Task: estimate the PBE+D3(BJ) result for Sn3SSe5 in P3m1 (-3% strain applied along the [0001] axis) (remark: doubtful: the gap is so narrow that the bands may be inverted).
Answer: hole mass (harmonic mean over directions) 0.526 m_e